Simulation summary

compound, symmetry, system, theory, remark, energy of substitution [eV]
MoPt9In2, P4/mmm, "Cu substituting for Pt (site 3 of 4), 1 in 18", GGA-PBEsol, -, 0.3
pyrite-type PbO2, -, "Sn(Pb) defect, 1 of 16 replaced", r2SCAN+rVV10, -, -2.5
ScZrRuFe, #216, "Ta(Zr) defect, 1 of 8 replaced", SOGGA, doubtful, -0.2
hexagonal ZnTiO3, -, "Se(Ti) defect, 1 of 8 replaced", MACE-MPA-0 (machine-learned potential), -, 7.8